[PBEsol] B3CSc2 in P6/mmm: bulk modulus = 219 GPa
[PBEsol] Fe2Si2Sm in I4/mmm: bulk modulus = 148 GPa
[r2SCAN] O20Th7Zr3 in P-1: bulk modulus = 165 GPa
[r2SCAN+rVV10] AlCuI4 in I-4: bulk modulus = 15 GPa